{"formula": "(001)-(2×1) surface of Si with a Ge surface layer one atom thick, clean away from the reaction site", "case": "reaction SiH3* → SiH2* + H* (decomposition of an adsorbed fragment; the group's H moves to a surface Ge atom that is three or more bonds from its site, and its Si atom bonds to a surface Ge atom that is two bonds from its site) at the two atoms of one dimer (Ge-SiH3 and Ge-H), 2.36 nm² cell", "xc": "r2SCAN+rVV10", "remark": "a state with two lone dangling bonds may have a lower, spin-polarized form", "interatomic distance of the newly created H-Ge bond in the reaction product [Å]": 1.54, "interatomic distance of the newly created Si-Ge bond in the reaction product [Å]": 2.45}
{"formula": "single N-for-O substitution in amorphous-phase In2O3", "case": "at an O site originally bonded to In at 2.12 Å, In at 2.15 Å, In at 2.17 Å, In at 2.47 Å", "xc": "HSE06 (relaxed in HSE06)", "remark": "a learned potential made the glass; not checked against measurements, and a related check on crystals missed; one site in one model", "reaction energy for filling the oxygen vacancy with ½N2 (charge state 0 → -1, Fermi level at the CBM, negative if favorable) [eV]": 1.07, "reaction energy for filling the oxygen vacancy with ½N2 (charge state +2 → -1, Fermi level at the CBM, negative if favorable) [eV]": 1.80}